Simulation summary

Crystal  Space group  Case  Functional  Result
Zr2MoS6  C2/m  -  r2SCAN+rVV10  electronic DOS in a window of about ±0.2 eV centered on the Fermi energy 0.344 states/eV per atom; spin polarisation in the vicinity of the Fermi level 99.83 %; largest local spin magnetic moment μ_spin 1.515 μ_B
Ti3MoIr2  Cmmm  -0.5% biaxial strain in the (001) plane  r2SCAN+SOC  electronic DOS in a window of about ±0.2 eV centered on the Fermi energy 0.390 states/eV per atom; E_strain 0.879 meV atom⁻¹; mean in-plane normal stress in the tension-positive convention -1.845 GPa
BePb3S3Se  R3m  -  DFT-PBEsol  electronic DOS in a window of about ±0.2 eV centered on the Fermi energy 0.067 states/eV per atom
SrLaAu2Ga2  P-3m1  -  LDA+U  electronic DOS in a window of about ±0.2 eV centered on the Fermi energy 0.829 states/eV per atom